{"formula": "MgSb6", "sg": "P-31m", "xc": "r²SCAN+rVV10", "magnetization M [μ_B/atom]": 0.00}
{"formula": "tetragonal Ba3Ge4Se", "sg": "I4/mcm", "xc": "r²SCAN+rVV10", "magnetization M [μ_B/atom]": 0.00}
{"formula": "orthorhombic ordered BeTe0.5Se0.5", "sg": "Pna21", "xc": "HSE06+D3", "magnetization M [μ_B/atom]": 0.00}
{"formula": "cubic beryllium tungsten nitride (Be3WN4)", "sg": "P-43m", "xc": "r²SCAN+rVV10", "magnetization M [μ_B/atom]": 0.00}
{"formula": "Ti3B4Bi2", "sg": "Immm", "xc": "r²SCAN+rVV10", "magnetization M [μ_B/atom]": 0.00}
{"formula": "Zr6GeSi", "sg": "P-4", "xc": "r2SCAN", "remark": "the magnetic order is undecided", "magnetization M [μ_B/atom]": 0.06}
{"formula": "monoclinic zinc molybdenum oxide (Zn3Mo2O9)", "sg": "P21/m", "xc": "HSE06", "magnetization M [μ_B/atom]": 0.00}
{"formula": "orthorhombic rubidium lithium vanadium oxide (Rb2LiVO4)", "sg": "Cmc21", "xc": "r2SCAN", "magnetization M [μ_B/atom]": 0.00}
{"formula": "tetragonal strontium ruthenium oxide (Sr3Ru4O16)", "sg": "P-4", "xc": "r²SCAN+U", "remark": "the magnetic order is undecided", "magnetization M [μ_B/atom]": 0.09}
{"formula": "LaAl(BO3)2", "sg": "R-3", "xc": "r2SCAN", "magnetization M [μ_B/atom]": 0.00}
{"formula": "cubic barium rhodium hydride (Ba2RhH6)", "sg": "Fm-3m", "xc": "r2SCAN", "magnetization M [μ_B/atom]": 0.00}
{"formula": "KCuU2V2O12", "sg": "P21/c", "xc": "r²SCANh", "magnetization M [μ_B/atom]": 0.00}
{"formula": "monoclinic Ba3Ge2Si2Te", "sg": "P21/m", "xc": "r²SCAN+rVV10", "magnetization M [μ_B/atom]": 0.00}
{"formula": "tetragonal potassium iridium oxide (K4IrO5)", "sg": "I4", "xc": "r2SCAN", "magnetization M [μ_B/atom]": 0.00}
{"formula": "TlIn3P4", "sg": "P-43m", "xc": "r²SCAN+rVV10", "magnetization M [μ_B/atom]": 0.00}
{"formula": "tetragonal MgGa2SiP4", "sg": "I-4", "xc": "r2SCAN", "magnetization M [μ_B/atom]": 0.00}